Calculated properties

Formula; System; Functional; Mean length of the stretching bonds [Å]; Cartesian force constant between the bond's two atoms (along the bond) [eV/Å²]
α-cristobalite SiO2(101) slab bearing 4.9 single silanols (≡Si-OH) per square nanometer of surface; "band of the antisymmetric Si-C stretch of CH3 bonded to Si (mixed with the motion of the slab's own bonds; rock of CH3 bonded to Si; 2 modes per cell) at the reacting site before the step O-SiMe3* + AlMe3 → O-AlMe2* + SiMe4 (earlier: SiMe3(NMe2) binds at O-H and loses NMe2 as HNMe2), 1.6 nm² per periodic cell"; r2SCAN+rVV10; 1.859; 15.3